Computed values

Within r2SCAN, Pt3Ni4V (I4/mmm) is found to have a d ln M/d ln V of 8.96 and a bulk modulus of 224 GPa.
Cr6DyGe6 (Amm2) was studied in r2SCAN (remark: 4f moments left out), where its d ln M/d ln V equals 1.63 and its bulk modulus equals 78.4 GPa.
Within r2SCAN, Cr2CoNi6 (Fmmm) is found to have a d ln M/d ln V of 1.95 and a bulk modulus of 177 GPa.
TiMn6Al6 (Imm2) was studied in r2SCAN, where its d ln M/d ln V equals 1.28 and its bulk modulus equals 95.1 GPa.